DFT results

Compound & Space group & Functional & Result \\
\hline
K3NaPd2F9 & P-3m1 & r²SCAN shifted to the HSE06 gap & refractive index at 589 nm 1.73 \\
C$_{21}$H$_{13}$BF$_2$N$_2$S & P-1, no. 2 & r²SCAN+rVV10 shifted to the HSE06 gap & refractive index at 589 nm 3.25 \\
KAgMgCl6 & C2 & r²SCAN+rVV10 shifted to the HSE06 gap & refractive index at 589 nm 0.95 \\
CeZr2MoO8 & Cmmm & r²SCAN+U shifted to the HSE06 gap & refractive index at 589 nm 2.38 \\
Ba$_8$Ni$_6$N$_7$ & C2/c, no. 15 & r²SCAN shifted to the HSE06 gap & refractive index at 589 nm 2.13 \\
KNi(SO$_4$)$_2$ & P-3, no. 147 & r²SCAN+U shifted to the HSE06 gap & refractive index at 589 nm 0.90 \\
CaAg$_2$F$_6$ & P-1, no. 2 & r²SCAN+rVV10 shifted to the HSE06 gap & refractive index at 589 nm (at 38° from b) 1.62; refractive index at 589 nm (at 49° from a) 1.84; refractive index at 589 nm (at 41° from c) 2.21 \\
CaV$_4$O$_6$ & P2$_1$/m, no. 11 & r²SCAN+U shifted to the HSE06 gap & refractive index at 589 nm 1.03 \\
HfSnMoO6 & P4_2nm, No. 102 & r²SCAN shifted to the HSE06 gap & refractive index at 589 nm 1.62 \\
C$_{28}$H$_{18}$N$_6$ & P-1, no. 2 & r²SCAN+rVV10 shifted to the HSE06 gap & refractive index at 589 nm 1.41 \\
Na2TiSnCl8 & P2/m & r²SCAN+rVV10 shifted to the HSE06 gap & refractive index at 589 nm 1.48 \\
C$_8$H$_{12}$N$_6$O$_6$ & P2$_1$/c, no. 14 & r²SCAN+rVV10 shifted to the HSE06 gap & refractive index at 589 nm 4.66 \\
Ag$_7$CoF$_{12}$ & P-1, no. 2 & r²SCAN+U shifted to the HSE06 gap & refractive index at 589 nm 1.16 \\
NaCu2(SeO4)2(OH)2 & C2/m & r²SCAN shifted to the HSE06 gap & refractive index at 589 nm (at 24° from c) 1.91; refractive index at 589 nm (at 54° from a) 2.24 \\
Cu(O$_2$)F$_3$ & P2/m, no. 10 & r²SCAN+rVV10 shifted to the HSE06 gap & refractive index at 589 nm 1.32 \\
RbCuMgCl$_6$ & C2, no. 5 & r²SCAN+rVV10 shifted to the HSE06 gap & refractive index at 589 nm 1.34 \\
K$_3$NaCu$_2$F$_9$ & P-3m1, no. 164 & r²SCAN shifted to the HSE06 gap & refractive index at 589 nm 1.57 \\
Sr3Fe(CN)3 & P-3 & r²SCAN shifted to the HSE06 gap & refractive index at 589 nm (across c) 3.03; refractive index at 589 nm (along c) 1.98 \\